formula	space group	theory	remark	ΔEf [eV atom⁻¹]
rhombohedral K3Ag3As2	#166	PBEsol	-	-0.33
orthorhombic Ni5Al3	#55	MACE-MPA-0 (machine-learned potential)	-	-0.56
monoclinic BiInTeS2	#6	LDA	-	-0.39
orthorhombic Hf3Zr2TiGe3	#38	SG4	doubtful: it includes the strain energy of another functional's geometry	-0.74
monoclinic Sc2Nb3C4	#12	PET-OMAD-S (machine-learned potential)	-	-0.70
monoclinic Hf2TiSnTe8	#10	SevenNet-l3i5 (machine-learned potential)	doubtful: it includes the strain energy of another functional's geometry	-0.61
rhombohedral ScBiSe3	#160	HSE06+D3(BJ)	-	-1.18
RuPt4Pd3	I4/mmm	HSE06	doubtful: it includes the strain energy of another functional's geometry	0.01
tetragonal ordered Mg0.5Zn0.5Te	#122	r2SCAN+rVV10	-	-0.76
rhombohedral ordered Cs0.2Rb0.8I	#166	HSE06	-	-1.72
tetragonal CaNiAsN	#129	BEEF-vdW	doubtful: it includes the strain energy of another functional's geometry	-0.61
Ti4MoWP4	P4/m	PET-OMAD-S (machine-learned potential)	-	-1.05
orthorhombic ordered In0.75Ga0.25P0.75Sb0.25	#38	PET-OMat-S (machine-learned potential)	-	-0.21
monoclinic Sr2AgAl	#11	HSE06	doubtful: it includes the strain energy of another functional's geometry	-0.20
Si2S3O	C2	AM05	doubtful: it includes the strain energy of another functional's geometry	-1.08
monoclinic CoRhNi4Al8	#10	r2SCAN	-	-0.71